At the DFT-r2SCAN level, BaMg₂O₈V₂ (R-3, rhombohedral) shows a net spin moment of 0.00 μB per atom. According to PBE+U, AlFeGd (Amm2, orthorhombic) has a ΔEf of -0.25 eV atom⁻¹. According to PET-OMat-S (machine-learned potential), CGePbSn (P3m1, trigonal) ((0001) plane strained biaxially by -1.5%) has a ΔE vs. the undeformed cell of 3.996 meV per atom and an avg. in-plane stress (+ = tension) of -1.743 GPa. According to DFT-PBE, As₂Ga₅P₂Sb (R3m, rhombohedral) ((0001) plane strained biaxially by +3%) has an ε⊥ (normal to the (0001) plane) of -1.224 %. According to r2SCAN+rVV10, orthorhombic Br₃CsPb (Pnma, orthorhombic) (+1% axial strain in the [100] direction) has a me* of 0.71 m_e. According to PET-OMat-S (machine-learned potential), AlLiP₄Sn₂ (I-4, tetragonal) has a Hill-averaged shear modulus GH of 29.85 GPa, an isotropic Young's modulus in the Voigt–Reuss–Hill (VRH) scheme of 75.49 GPa, a C11 of 77.78 GPa, a C12 of 40.88 GPa, a C13 of 39.84 GPa and a C33 of 84.34 GPa. According to DFT-PBEsol, AgCl₂Li (R-3m, rhombohedral) has an average volume per atom of 18.4 A^3/atom. According to DFT-PBE, B2NAs (P-4m2) (-1.5% uniaxial strain along [001]) has a mean ε_trans of 0.330 %.